Computed values

[r2SCAN meta-GGA] ZnIn₂GeN₄ in I-42m, S in an interstitial position (Sᵢ) (remark: with the framework broken): binding energy (BE) of one additional S atom = -3.05 eV
[the study of a defect (r2SCAN+rVV10, against HSE06's band edges)] BiSb7Te12 in C2/m, Pt on Sb's site: ΔEf of the defect at midgap under optimal growth conditions for its formation = 1.20 eV
[r2SCAN+rVV10] PbY₂Te₄ in P2/m: minimum site-exchange energy of two unlike atoms = 0.16 eV
[r2SCAN meta-GGA] AgCd2GaS4 in I-42m, neutral Ag vacancy: change in total cell magnetization due to one vacancy = 0.00 μ_B
[HSEsol] Li24RuNb7O28 in P1 (remark: the magnetic order is undecided): largest atomic magnetic moment = 0.22 μ_B, volume magnetization μ0M = 0.02 T
[r2SCAN meta-GGA] CuV₂O₆ in P-1: mass per unit volume = 3.93 g cm⁻³, E_hull (compound itself excluded from the hull) = -6 meV/atom, energy of cohesion = 5.49 eV/atom
[r2SCAN meta-GGA] BaPt5Ge12 in C2/m: elongation of the Wulff polyhedron = 1.07, particle flatness (Wulff model) = 1.125, surface area fraction of the dominant form on the equilibrium crystal shape = 17 %, area-weighted mean surface energy from the Wulff construction = 0.88 J/m^2, formation energy of a 5 nm nanoparticle = -0.261 eV/atom, equilibrium crystal shape (ECS) sphericity Ψ = 0.95
[r2SCAN meta-GGA] Ba3Al2P4 in Pnma, (111) surface: E_surf = 0.66 J/m^2
[r2SCAN meta-GGA] rock-salt ScN in Fm-3m, (100) surface (remark: on (100), next to N and Sc): kinetic barrier to dissociation of surface-bound H₂ with the r2SCAN meta-GGA = 0.60 eV, r2SCAN H₂(g) dissociative chemisorption barrier = 0.53 eV, r2SCAN energy of H₂ fragments coadsorbed on neighboring sites = 0.41 eV, r2SCAN transition-state energy for H₂ dissociation = 0.53 eV
[r2SCAN meta-GGA] Hf₂Ti₃N₄ in P-3m1, interstitial N (Nᵢ): binding energy (BE) of one additional N atom = 2.92 eV, volume occupied by a single inserted N atom = 1.9 Å³, change in total magnetization of the cell upon insertion of one N atom = 0.00 μ_B
[r2SCAN meta-GGA] BaNb2V2O11 in R-3m, (0001) surface: IP = 5.60 eV
[r2SCAN+rVV10] La₂Pd₂In in P4/mbm: rigidity modulus = 29 GPa, Young's modulus = 76 GPa
[HSE06 hybrid DFT] Al8As7P in F-43m: formation enthalpy = -0.63 eV/atom
[r2SCAN+rVV10] AgBi₇Sb₂₄Se₄₈ in Cm: cell volume per atom = 28.4 A^3/atom
[B3LYP] MnSn₁₅O₃₂ in Fmmm (remark: the magnetic order is undecided): total magnetic moment per atom = 0.06 Bohr magnetons per atom
[r2SCAN meta-GGA] Sr₁₆Al₂₄O₄₈Se₃Br in F-43m: formation enthalpy = -3.23 eV/atom
[r2SCAN+rVV10] K₂CuCl₅ in I4mm, (213)-oriented surface (remark: may be polar): E_surf = 0.23 J/m^2
[r2SCAN meta-GGA] wurtsalt ZnZrN₂: rigidity modulus = 89 GPa, Young's modulus = 231 GPa
[r2SCAN meta-GGA] BaPd₂PbAs in P4/nmm: formation enthalpy = -0.73 eV/atom
[r2SCAN meta-GGA] Ni₅Ge₂ in P6₃cm, Al in an interstitial position (Alᵢ) (remark: with the framework broken): binding energy (BE) of one additional Al atom = 0.60 eV
[HSE06 hybrid DFT] LaMnSbO6 in P312: largest atomic magnetic moment = 2.62 μ_B, volume magnetization μ0M = 0.00 T, ferromagnetic stabilization energy relative to the lowest competing magnetic order = -2 meV per magnetic atom
[RPBE] Fe4Ga in I4/m, (121) surface: E_ads(O) from RPBE = -0.68 eV, E_ads(C) from RPBE = 1.57 eV, RPBE adsorption energy of C relative to that of O = 2.248 eV
[r2SCAN meta-GGA] Th₂Hg in I4/mcm, (211)-oriented surface: E_surf = 1.08 J/m^2
[r2SCAN meta-GGA] chalcopyrite MgSnP₂, (211)-oriented surface: E_surf = 0.88 J/m^2